Simulation summary

At the HSE06 hybrid DFT level, a Te substitutional on Br (Te_Br) in Cs2GeCl5Br (I4mm) (1/4 substitution) (remark: doubtful) shows a calculated largest Eg near the Fermi energy of 1.286 eV.